Computed values

compound	system	theory	remark	free-surface segregation energy from its most stable form, off the lattice sites beside an empty Co site, in bulk CoSi2 (negative if bound) (solute on the TaN fracture surface) [eV]
Mo_Co at the Si-terminated CoSi2(111)/Ta-terminated WC-type TaN(0001) coincidence interface	one solute atom per 0.86 nm², matched at 7:12 surface cells, rotated by 10.9°, TaN strained by -2.2% and -2.2%	DFT-r2SCAN	not checked against measurements; an idealized interface, with no sites tried inside the TaN; the conductor would break within itself first	0.43